First-principles data

Formula, Symmetry, Case, Theory, Remark, Energy of substitution [eV]
LaZnSbS, R-3m, "Hf substituting for La, 1 in 8", HSE06 hybrid DFT, doubtful: it includes the strain energy of another functional's geometry, 2.95